Simulation summary

With PET-OMAD-S (machine-learned potential), we obtain for a (001)-oriented surface of BeAu in P2₁3, no. 198 (9.3 Å film) a γ_surf of 1.30 J/m^2.
Calculations on the (11-20) surface of TaAs in P-6m2 (10.1 Å film) with PBE (remark: doubtful: it includes the strain energy of another functional's geometry) yield a γ_surf of 2.00 J/m^2.
With PBEsol, we obtain for a (010)-oriented surface of Co₂PAs in Pmn2₁, no. 31 (5.2 Å film) a γ_surf of 2.00 J/m^2.
Calculations on a (010)-oriented surface of IrTiO₄ in Cmmm, no. 65 (6.5 Å film) with SevenNet-l3i5 (machine-learned potential) yield a γ_surf of 0.64 J/m^2.
Calculations on a (11-20)-oriented surface of ZnSiN₂ in P3m1, no. 156 (10.7 Å film) with PET-MAD-S 1.6 (machine-learned potential) yield a γ_surf of 1.14 J/m^2.
With PBE, we obtain for a (110)-oriented surface of ScYN₂ in P4/mmm, no. 123 (7.0 Å film) (remark: doubtful: it includes the strain energy of another functional's geometry) a γ_surf of 0.91 J/m^2.
Calculations on the (100) surface of AgLiS in Cmcm (9.0 Å film) with PET-MAD-S 1.6 (machine-learned potential) yield a γ_surf of 0.42 J/m^2.
Calculations on a (110)-oriented surface of IrRu in P4/mmm, no. 123 (7.6 Å film) with PBE (remark: doubtful: it includes the strain energy of another functional's geometry) yield a γ_surf of 3.11 J/m^2.
Calculations on a (0001)-oriented surface of trigonal Te (4.0 Å film) with PBEsol yield a γ_surf of 0.62 J/m^2.
With PBE, we obtain for a (110)-oriented surface of PbGe in F-43m, no. 216 (18.2 Å film) a γ_surf of 0.52 J/m^2.
With PBEsol, we obtain for a (101)-oriented surface of MgBa₂ in I4/mcm, no. 140 (5.6 Å film) a γ_surf of 0.37 J/m^2.
Calculations on a (100)-oriented surface of ZnYAsO in P4/nmm, no. 129 (7.9 Å film) with MACE-MPA-0 (machine-learned potential) yield a γ_surf of 0.87 J/m^2.